First-principles data

Formula & Symmetry & measured & Functional & Formation energy [eV per atom] \\
\hline
zirconium monosilicide & Pm3̄m & ZrSi (orthorhombic): formation enthalpy -35.4 kcal/mol & optPBE-vdW & -0.3 \\
KNaHgF₆ & P312 & - & DFT (r2SCAN) & -1.9 \\